Simulation summary

compound; symmetry; case; functional; computed bandgap energy [eV]; experimental value
orthorhombic GaAlBAs₃; No. 44; -; HSE03; 1.23; -
cubic TiNbWAl; No. 216; -; HSE06; 0.20; -
hexagonal BaPd₂Ga; No. 194; -; r2SCAN+SOC; 0.00; -
CuBi; Pmma; sheet, 2 layers; r2SCAN+D3(BJ); 0.00; bulk CuBi (NiAs type, P63/mmc): band gap = 0 eV (a metal, no gap)
La3AgO6; P2/m; (110) surface, 6.4 Å film; HSEsol; 2.75; -
rhombohedral Bi₂S₂Te; No. 166; ultrathin sheet, layer count 2; HSE06+D3; 1.88; -
tetragonal Sr₂PbSnO; No. 123; -; r²SCAN; 0.00; -
monoclinic HfZrS₂Se₂; No. 12; ultrathin sheet, layer count 3; r2SCAN+rVV10; 0.99; -
(110)-oriented tetragonal HfZr₂TiN₄ surface; No. 99; film 11.2 angstroms in thickness; HSE06; 0.00; -
HfPt2Cu; -; (100) film, about 8 Å thick ({110} on the underlying tetragonal axes), with Zn for the outermost Cu; HSE06; 0.00; -
(110)-oriented tetragonal WRu₃Al₂ surface; No. 123; film 8.5 angstroms in thickness; HSE06; 0.00; -
(100)-oriented monoclinic Mg₃Pt₇ surface; No. 12; film 13.9 angstroms in thickness; r²SCAN; 0.00; -
orthorhombic Ir₄Mg₃Si; No. 69; -; HSE12s; 0.00; -
Hf3TiP4; P3m1; (11-20) surface, 7.2 Å film; HSE06; 0.00; -
(001)-oriented triclinic TiNb₂Mo₆ surface; No. 2; film 15.1 angstroms in thickness; PBEsol; 0.00; -
Na2ZnSiSe4; I-4; (100) surface, 13.3 Å film; r²SCAN; 2.79; -